With r²SCAN, we obtain for SnZrPb₂O₆ in R3, No. 146 a harmonic average of the effective mass of holes over crystal directions of 1.113 m_e, a polycrystalline shear modulus in the Voigt-Reuss-Hill approximation of 67.11 GPa, a Young's modulus (Voigt–Reuss–Hill average) of 169.7 GPa, an excess enthalpy over a mechanical mixture of R3c PbSnO₃ and R3c PbZrO₃ of -16.10 meV per atom, a ν_VRH of 0.264 and a polycrystalline longitudinal elastic wave velocity v_l of 4.965 km/s. With PBEsol, we obtain for Mg_Zn in InZnLa in P6₃mc, No. 186 (1 in 8) a substitution energy E_sub of 0.38 eV. Calculations on cubic quadruple perovskite Mn₇CaO₁₂ with PBEsol+DMFT (remark: not the ground state) yield a maximum PM-phase persistent d-shell moment of 3.957 Bohr magnetons and a largest instantaneous d-shell magnetic moment of 4.037 Bohr magnetons. With revPBE0, we obtain for S_Te in stannite-type SnCdCu₂Te₄ (25% S) a calculated E_LUMO − E_HOMO of 1.350 eV. With r²SCAN, we obtain for ZrY₂Mg₆ in P6/mmm, No. 191 a density of states within about 0.4 eV of the Fermi energy of 0.825 states/eV per atom. Calculations on Rb₄TeSSe₄ in Cm, No. 8 with HSE06 yield an a-axis lattice constant of 11.14 angstrom, a lattice parameter b of 7.932 angstrom, a cell parameter along the c axis of 8.130 angstrom, a ρ of 3.780 g cm⁻³, an average nearest-neighbor distance ⟨d_NN⟩ of 2.807 angstrom and a lattice parameter β (conventional cell) of 91.87 degrees. With HSE06, we obtain for the (0 1 0) surface plane of Bi₂SnAu₂ in P2₁/m, No. 11 (6.5 Å film) (remark: doubtful) a density of states within about 0.2 eV of the Fermi energy of 0.194 states/eV per atom. Calculations on Mo_Zr (14-fold site) in Zr₅Si₃ in Fmmm, No. 69 (1 in 20) with LDA yield a density of states within about 0.4 eV of the Fermi energy of 0.908 states/eV per atom. With r²SCAN, we obtain for the (1 0 1) surface plane of Pt₄RhTa₅ in P4/mmm, No. 123 (11.1 Å film) a work function of 4.60 eV. With PBE0-1/3, we obtain for neutral V_Te in Zn₂CdSTe₂ in C222, No. 21 (24-atom cell) a calculated maximum gap around the Fermi energy of 2.065 eV and a calculated E_LUMO − E_HOMO of 2.065 eV. With r²SCAN, we obtain for the (010) surface of CaY5Se6 in C2/m (6.0 Å film) an E_surf of 1.01 J/m^2. With PBEsol, we obtain for Ti3IrRh2 in P4/mmm a bulk modulus K of 223 GPa. With HSE06, we obtain for neutral V_H in Ba₈Sb₄OH₂ in I4/mmm, No. 139 (30-atom cell, from the pure elements) (remark: doubtful: it includes the strain energy of another functional's geometry) a formation energy E_f of 1.05 eV. With r²SCAN, we obtain for a neutral O vacancy (site 6 of 6) in Cd3InAlO6 in R3m (33-atom cell, from the pure elements) a formation energy E_f of 3.75 eV. With mBEEF, we obtain for O_N in η-Ti₃N₂ (1 in 14) a density of states within about 0.4 eV of the Fermi energy of 0.438 states/eV per atom. Calculations on neutral V_Ti in BiPdTi₆ in Pm3̄, No. 200 (32-atom cell, from the pure elements) with PBEsol yield a formation energy E_f of 2.24 eV.